Relaxed structures from a DFT study of a C vacancy near the interface of nitrided SiO2 on the polar faces of 4H-SiC

They can include metastable forms and reference structures, such as a clean host or a free molecule. Learned potentials proposed many of the starting structures, and made any amorphous part.

A periodic cell (C165H6N26O124Si244, charge -1, net moment 1 μB), relaxed in HSE06:
565
Lattice="10.6704 11.089 0 -11.524 11.089 0 -0.4669 -0.38 26.8402" pbc="T T T"
C -3.526 11.789 0.565
C 7.572 11.79 0.552
C 3.296 7.291 0.704
C 0.212 7.947 0.699
C -9.483 13.15 0.732
C 1.613 13.15 0.729
C 2.871 18.383 0.708
C -0.212 19.032 0.694
C -0.959 2.94 0.819
C -4.752 6.522 0.769
C -1.385 14.027 0.823
C -5.178 17.604 0.764
C 1.223 5.061 0.885
N -2.713 8.789 0.916
N 8.386 8.782 0.902
N -5.681 9.568 0.898
N 5.416 9.564 0.883
N -0.544 10.97 0.921
N 4.59 12.469 0.939
C 0.798 16.147 0.885
N -0.969 22.058 0.918
N -1.839 5.828 1.03
N -8.636 10.249 0.966
N 2.459 10.249 0.958
N -6.507 12.466 0.953
N -4.419 14.695 0.997
N 6.68 14.704 0.986
N -7.32 15.373 0.998
N 3.779 15.377 0.993
N -2.266 16.909 1.03
Si -6.061 7.857 1.312
Si 5.036 7.854 1.301
Si 2 8.551 1.348
Si -1.041 9.289 1.323
Si -3.983 10.008 1.284
Si 7.115 10.004 1.267
Si -1.784 12.222 1.334
Si 9.313 12.223 1.325
Si -1.468 20.374 1.314
Si 0.774 3.334 1.446
Si 2.954 5.518 1.446
Si -3.041 7.079 1.427
Si -6.948 10.759 1.392
Si 4.149 10.759 1.379
Si -9.937 11.413 1.381
Si 1.16 11.413 1.379
Si -4.831 12.991 1.377
Si 6.266 12.997 1.361
Si -7.754 13.678 1.389
Si 3.344 13.681 1.381
Si 0.349 14.421 1.446
Si 2.529 16.607 1.445
Si -3.468 18.163 1.421
Si 1.575 19.639 1.351
Si -2.312 4.14 1.453
Si -0.152 6.253 1.49
Si -2.739 15.223 1.458
Si -5.672 15.866 1.458
Si 5.426 15.871 1.456
Si -0.578 17.337 1.487
C -6.095 7.776 3.22
C 5.003 7.772 3.207
C 2.001 8.498 3.239
C -0.96 9.241 3.23
C -3.957 10.031 3.208
C 7.143 10.027 3.185
C -1.829 12.222 3.234
C 9.266 12.223 3.224
C 6.297 12.952 3.243
C 1.574 19.586 3.244
C -1.388 20.326 3.221
C 0.755 3.336 3.309
C -2.255 4.092 3.315
C 2.891 5.565 3.309
C -0.11 6.291 3.337
C -3.109 7.06 3.298
C -6.946 10.734 3.273
C 4.155 10.736 3.256
C -9.937 11.469 3.266
C 1.162 11.469 3.262
C -4.802 12.944 3.264
C -7.802 13.681 3.279
C 3.296 13.685 3.268
C 0.329 14.422 3.308
C -2.683 15.175 3.32
C -5.659 15.917 3.319
C 5.439 15.922 3.317
C 2.465 16.656 3.309
C -0.538 17.376 3.334
C -3.537 18.145 3.291
Si 0.308 1.606 3.898
Si 2.463 3.831 3.929
Si -0.54 4.565 3.939
Si -3.531 5.332 3.938
Si 4.592 6.063 3.919
Si 1.601 6.79 3.925
Si -1.398 7.542 3.926
Si -4.389 8.3 3.88
Si 6.707 8.299 3.868
Si -7.38 9.006 3.882
Si 3.719 9.006 3.868
Si 0.735 9.741 3.892
Si -2.247 10.488 3.868
Si 8.847 10.487 3.853
Si -5.237 11.23 3.9
Si 5.87 11.234 3.87
Si -8.229 11.959 3.91
Si 2.871 11.963 3.897
Si -0.114 12.693 3.904
Si -3.105 13.44 3.912
Si 7.991 13.445 3.898
Si -6.087 14.178 3.916
Si 5.01 14.181 3.907
Si 2.036 14.92 3.925
Si -0.967 15.649 3.939
Si -3.959 16.417 3.938
Si 4.165 17.154 3.921
Si 1.172 17.876 3.923
Si -1.827 18.627 3.918
Si 0.303 20.828 3.886
C 5.881 11.236 5.748
C 0.307 1.609 5.785
C 2.456 3.835 5.808
C -0.538 4.575 5.814
C -3.531 5.33 5.814
C 4.588 6.061 5.799
C 1.6 6.796 5.808
C -1.398 7.543 5.809
C -4.394 8.285 5.784
C 6.702 8.283 5.771
C -7.38 9.004 5.785
C 3.725 9.005 5.763
C 0.743 9.74 5.785
C -2.248 10.48 5.771
C 8.847 10.48 5.754
C -5.238 11.226 5.796
C -8.226 11.962 5.799
C 2.879 11.968 5.778
C -0.11 12.695 5.79
C -3.098 13.435 5.801
C 7.997 13.447 5.786
C -6.081 14.18 5.801
C 5.014 14.187 5.79
C 2.028 14.927 5.802
C -0.967 15.657 5.813
C -3.959 16.412 5.813
C 4.16 17.155 5.803
C 1.167 17.881 5.808
C -1.83 18.626 5.799
C 0.307 20.825 5.78
Si 0.743 3.337 6.416
Si -2.255 4.089 6.413
Si 2.884 5.566 6.425
Si -0.113 6.312 6.423
Si -3.107 7.054 6.431
Si -6.095 7.785 6.428
Si 5 7.785 6.418
Si 2.029 8.524 6.438
Si -0.96 9.263 6.43
Si -3.955 9.999 6.42
Si 7.136 10.001 6.401
Si -6.948 10.728 6.422
Si 4.176 10.738 6.369
Si -9.937 11.459 6.404
Si 1.183 11.458 6.417
Si -1.812 12.195 6.413
Si 9.268 12.199 6.395
Si -4.804 12.946 6.429
Si 6.291 12.951 6.41
Si -7.788 13.689 6.42
Si 3.308 13.691 6.413
Si 0.32 14.422 6.42
Si -2.681 15.171 6.417
Si -5.665 15.912 6.43
Si 5.433 15.915 6.428
Si 2.456 16.652 6.424
Si -0.549 17.392 6.418
Si -3.541 18.14 6.423
Si 1.587 19.602 6.43
Si -1.402 20.347 6.415
C 4.219 10.749 8.206
C -1.407 1.104 8.27
C 0.741 3.337 8.294
C -2.263 4.097 8.282
C -5.245 4.827 8.312
C 2.885 5.561 8.3
C -0.117 6.321 8.299
C -3.105 7.052 8.321
C -6.098 7.78 8.316
C 4.995 7.775 8.302
C -9.089 8.512 8.324
C 2.036 8.523 8.326
C -0.953 9.267 8.323
C -3.955 9.995 8.312
C 7.134 9.993 8.291
C -6.95 10.725 8.316
C -9.937 11.452 8.28
C 1.202 11.454 8.29
C -1.803 12.185 8.292
C -4.803 12.947 8.316
C 6.289 12.962 8.294
C -7.783 13.689 8.295
C 3.31 13.699 8.283
C 0.319 14.427 8.296
C -2.689 15.176 8.286
C -5.671 15.908 8.315
C 2.455 16.654 8.299
C -0.557 17.399 8.291
C -3.542 18.133 8.311
C -1.404 20.349 8.305
Si -1.005 2.837 8.862
Si -3.963 3.594 8.932
Si 1.171 5.098 8.894
Si -1.816 5.812 8.938
Si -4.816 6.549 8.948
Si 6.27 6.551 8.944
Si 8.407 8.774 8.935
Si 5.415 9.503 8.93
Si -11.643 10.984 8.931
Si -3.512 11.716 8.944
Si 7.552 11.718 8.924
Si -6.516 12.452 8.942
Si 4.575 12.454 8.917
Si -9.485 13.166 8.887
Si 1.62 13.163 8.906
Si -1.417 13.925 8.874
Si -4.386 14.682 8.94
Si 0.74 16.184 8.896
Si -2.255 16.895 8.934
Si -7.805 7.28 8.96
Si 3.291 7.284 8.965
Si 0.33 8.039 8.965
Si -2.661 8.778 8.952
Si -5.665 9.496 8.951
Si -8.664 10.235 8.955
Si 2.574 10.264 8.962
Si -0.482 10.983 8.963
Si -7.376 15.415 8.952
Si 3.721 15.415 8.951
Si -0.136 19.112 8.951
C -1.025 2.828 10.708
C -9.481 13.151 10.745
C -1.438 13.926 10.721
C -3.979 3.584 10.823
C 1.161 5.098 10.753
C -1.823 5.8 10.838
C -4.818 6.548 10.842
C -2.661 8.785 10.845
C 8.374 8.789 10.824
C -5.676 9.485 10.849
C 5.301 9.498 10.818
C -11.647 10.993 10.832
C -3.505 11.719 10.838
C 7.531 11.717 10.815
C -6.523 12.449 10.834
C 4.499 12.432 10.8
C 1.605 13.176 10.76
C -4.387 14.687 10.831
C 0.731 16.205 10.757
C -2.26 16.894 10.833
C -5.263 17.636 10.837
C 3.271 7.243 10.869
C -7.822 7.276 10.863
C 0.305 8.03 10.875
C -8.677 10.23 10.863
C -0.44 10.982 10.872
C -7.38 15.407 10.858
C 3.715 15.426 10.858
C -0.164 19.115 10.855
Si 0.721 3.327 11.137
Si 0.3 14.427 11.158
Si 3.738 10.69 11.326
Si -1.417 1.136 11.421
Si -2.247 4.055 11.43
Si -3.1 7.051 11.439
Si 7.029 10.006 11.428
Si -1.766 12.228 11.449
Si 6.213 12.931 11.418
Si -4.811 12.959 11.438
Si -2.661 15.154 11.438
Si -3.551 18.141 11.427
Si -5.239 4.82 11.474
Si 2.835 5.527 11.496
Si -0.112 6.276 11.497
Si -6.112 7.752 11.493
Si 4.961 7.767 11.48
Si -9.124 8.498 11.481
Si -0.947 9.289 11.496
Si -3.965 10.001 11.457
Si -6.957 10.723 11.459
Si -9.946 11.482 11.496
Si -7.82 13.682 11.458
Si 3.264 13.686 11.455
Si -5.665 15.913 11.475
Si 2.412 16.633 11.49
Si -0.557 17.372 11.486
Si -1.437 20.374 11.464
Si 2.004 8.47 11.576
Si 1.278 11.498 11.65
C 0.717 3.318 12.86
C 0.289 14.422 12.883
C -1.397 1.163 13.317
C -2.216 4.037 13.346
C -3.105 7.056 13.304
C -3.992 10.01 13.343
C 7.064 10.008 13.312
C -6.969 10.71 13.348
C 4.052 10.693 13.319
C -1.805 12.266 13.344
C -4.849 12.974 13.306
C 6.218 12.962 13.286
C -3.544 18.151 13.292
C -5.205 4.829 13.389
C 2.809 5.487 13.435
C -0.144 6.236 13.45
C -6.137 7.722 13.414
C 4.943 7.72 13.407
C 1.938 8.448 13.448
C -9.145 8.488 13.366
C -0.989 9.31 13.409
C -7.848 13.694 13.365
C 3.237 13.699 13.374
C -2.633 15.145 13.355
C -5.631 15.92 13.389
C 2.386 16.597 13.427
C -0.571 17.352 13.436
C -1.437 20.404 13.371
C -9.948 11.503 13.481
C 1.111 11.534 13.621
Si 0.333 1.829 13.878
Si -2.728 2.342 13.899
Si 2.193 3.723 13.878
Si -0.396 4.367 13.886
Si -3.446 5.324 13.917
Si -7.426 8.982 13.921
Si 3.66 8.983 13.942
Si 8.761 10.548 13.914
Si 5.755 11.234 13.891
Si -5.277 11.251 13.939
Si -0.093 12.95 13.939
Si -3.127 13.451 13.919
Si 1.768 14.832 13.888
Si -0.814 15.488 13.898
Si -3.874 16.426 13.915
Si -1.867 18.677 13.944
Si 4.538 5.962 14.048
Si -1.427 7.576 13.965
Si -4.405 8.264 13.966
Si 6.67 8.267 13.95
Si -2.299 10.558 13.951
Si -8.203 11.974 13.996
Si 2.878 11.97 14.027
Si -6.115 14.216 13.98
Si 4.971 14.21 13.978
Si -6.556 5.959 14.051
Si 1.546 6.704 14.113
Si -10.402 9.745 14.052
Si 0.704 9.744 14.119
Si 1.125 17.826 14.076
C 0.711 3.282 15.171
C 0.282 14.44 15.198
H -4.391 8.26 15.447
H 6.7 8.269 15.431
O -2.741 2.171 15.538
O -3.146 5.442 15.531
O -7.63 8.942 15.544
O -3.58 16.554 15.53
O 3.489 8.904 15.576
O -2.562 10.744 15.585
O 8.516 10.72 15.551
N 5.836 11.489 15.65
O -7.898 12.058 15.621
O 3.197 12.075 15.649
O -3.151 13.286 15.56
O 4.546 5.677 15.692
N -1.591 7.755 15.682
N -5.237 11.505 15.683
N -6.166 14.194 15.744
N 4.945 14.194 15.744
O 4.115 16.761 15.693
N -2.031 18.875 15.66
N 0.29 20.526 15.8
N 1.616 6.748 15.892
N 0.736 9.392 15.857
N 1.185 17.895 15.858
Si 7.454 11.822 16.151
Si -3.617 11.852 16.183
H 0.692 3.251 16.259
Si -8.989 8.449 16.275
Si 2.131 8.393 16.297
Si -6.482 12.558 16.279
Si 4.623 12.555 16.279
H 0.267 14.429 16.286
Si -2.114 6.299 16.432
Si -2.554 17.425 16.423
O -0.754 5.415 16.718
Si -0.619 8.742 16.721
Si -6.518 15.586 16.724
Si 4.578 15.578 16.725
O -1.189 16.552 16.712
Si -1.061 19.876 16.683
Si 0.594 6.224 17.201
Si 0.164 17.362 17.172
O -4.991 5.173 17.716
O 7.451 11.929 17.734
O -5.404 16.258 17.707
O -3.326 17.881 17.74
O -0.412 18.79 17.715
O -2.882 6.749 17.751
O 0.006 7.645 17.753
O 2.578 8.37 17.831
O -8.538 8.462 17.806
O -1.324 9.671 17.843
O -3.626 11.967 17.764
O -7.602 15.024 17.838
O 3.49 15.011 17.833
O -1.756 20.799 17.816
O -6.634 12.607 17.897
O 4.491 12.607 17.902
Si -4.23 6.341 18.523
Si -4.658 17.433 18.518
O 1.139 5.626 18.632
O 0.718 16.763 18.6
O -5.136 7.674 18.694
O 5.935 7.656 18.712
Si -7.532 13.678 18.747
Si 3.565 13.662 18.739
O 0.281 0.666 18.817
O -0.168 11.744 18.833
O 2.085 13.05 18.931
O -9.016 13.086 18.958
Si -1.096 10.466 19.221
Si 10.006 10.489 19.204
Si 7.177 11.461 19.241
Si -8.643 8.867 19.346
O -5.084 10.341 19.306
O 6.022 10.319 19.316
O 2.037 10.395 19.346
Si -3.914 11.469 19.259
Si 2.449 8.833 19.352
O -9.028 10.435 19.397
Si 1.286 11.814 19.547
Si -9.809 11.843 19.566
Si -5.571 8.84 19.729
Si 5.515 8.828 19.745
O -2.541 10.827 19.77
O 8.566 10.859 19.759
O -3.671 5.811 19.938
O -4.081 16.891 19.92
Si 0.667 6.364 20.036
O -7.161 8.77 19.967
O 3.926 8.782 19.993
Si 0.248 17.476 20.018
O -0.969 6.201 20.135
O 1.415 7.823 20.101
O -4.117 12.808 20.135
O 6.96 12.806 20.106
O -1.387 17.299 20.121
O 0.991 18.938 20.079
O -6.91 13.868 20.219
O 4.162 13.863 20.22
O -0.393 9.827 20.575
O -0.816 20.931 20.556
Si -2.306 5.496 20.747
Si -2.722 16.596 20.744
O -2.189 3.866 20.825
O -2.604 14.967 20.851
O -4.892 8.473 21.139
O 6.191 8.451 21.155
O -10.123 11.983 21.163
O 1.005 11.953 21.151
Si -3.201 2.69 21.305
Si -3.616 13.789 21.33
O 1.175 5.654 21.408
O 0.759 16.768 21.39
Si -6.402 13.698 21.738
Si 4.687 13.692 21.733
Si -10.896 10.704 21.822
Si 0.21 10.696 21.828
O -4.986 14.472 21.882
O 6.105 14.465 21.865
O 7.621 10.396 22.145
O -2.534 6.071 22.231
O -3.464 10.403 22.166
O -6.08 12.166 22.177
O 5.011 12.16 22.17
O -2.959 17.197 22.215
O -2.479 1.822 22.47
Si -4.476 9.202 22.499
Si 6.612 9.199 22.504
O -2.898 12.922 22.498
O -7.539 14.209 22.75
O -0.576 0.071 22.772
O -9.839 9.945 22.791
O 1.256 9.933 22.803
O -0.989 11.18 22.772
O 3.565 14.206 22.758
Si 1.288 5.775 23.008
Si -2.55 11.423 23.006
Si 8.533 11.415 22.988
Si 0.864 16.869 22.994
O -5.748 9.819 23.27
O 5.345 9.822 23.278
O -3.752 8.132 23.418
O 7.345 8.143 23.435
O 1.838 4.367 23.543
Si -3.365 6.582 23.494
O 2.338 6.913 23.459
O 1.413 15.456 23.516
Si -3.788 17.682 23.491
O 1.908 18.005 23.459
Si -6.226 11.328 23.552
Si 4.866 11.331 23.552
O -4.7 5.69 23.693
O -5.119 16.785 23.685
O -0.094 6.114 23.762
O -0.519 17.196 23.751
O -7.786 11.3 23.881
O 3.306 11.302 23.884
Si 3.19 3.661 24.036
Si 2.758 14.753 24.032
Si -9.062 10.368 24.154
Si 2.037 10.364 24.162
O -2.9 11.106 24.57
O 8.18 11.101 24.552
O -6.515 7.319 24.674
O 4.584 7.313 24.678
O 4.202 4.68 24.775
Si -5.811 5.867 24.84
Si 5.295 5.863 24.836
O -2.457 6.533 24.809
Si -8.109 7.527 24.795
Si 2.99 7.522 24.795
O -5.373 11.957 24.797
O 5.718 11.97 24.792
O 3.762 15.777 24.778
O -2.877 17.618 24.803
O -8.546 9.056 24.917
O 2.559 9.053 24.922
Si -0.972 6.05 25.118
O -10.005 11.234 25.13
O 1.092 11.231 25.134
O -8.867 13.628 25.072
O 2.217 13.635 25.067
Si -1.393 17.134 25.111
O -0.036 2.174 25.233
O -0.472 13.255 25.233
O -2.804 2.358 25.36
O -3.239 13.45 25.371
O -1.118 4.472 25.49
Si -3.911 11.952 25.53
Si 7.183 11.954 25.519
O -1.54 15.557 25.488
Si 1.439 1.661 25.697
Si 1.006 12.748 25.695
Si -1.35 2.912 25.845
Si -1.781 13.999 25.848
O 2.548 6.717 26.139
O -0.299 7.143 26.145
O 2.126 17.813 26.142
O -0.718 18.225 26.141
O -4.998 5.885 26.226
O -5.416 16.963 26.223
H 0.793 4.688 26.636
H 0.37 15.773 26.636
